DFT results

[optB88-vdW//rev-vdW-DF2] CH2CNC adsorbed on O-precovered Ru(0001) with 9.8 O atoms per nm², periodic surface cell of 1.02 square nanometres (remark: the same calculation in rev-vdW-DF2 missed its lab check on clean surfaces): E_form (ref. CH4(g), NH3(g), H2(g)) = 5.34 eV, ΔE_ads relative to the clean surface (positive = weaker adsorption) = 1.51 eV
[optB88-vdW//rev-vdW-DF2] atomic H coadsorbed with 9.1 preadsorbed C atoms per nm² on Mo(110), periodic surface cell of 1.75 square nanometres (remark: the same calculation in rev-vdW-DF2 missed its lab check on clean surfaces; the surface itself rearranges; the layer rearranges into a lower form than its reference; may include a further rebuilding of the surface): energy of formation from H2(g) = -1.27 eV
[HSE] Cl on O's site in amorphous InGaZnO4, at an O site originally bonded to Ga at 1.89 Å, Ga at 1.89 Å, In at 2.20 Å, Fermi level at the conduction band minimum, against ½Cl2 and ½O2 (remark: a learned potential made the glass; not checked against measurements; one site in one model): E^f (q = +1) = 2.30 eV, E^f (q = -1) = 3.86 eV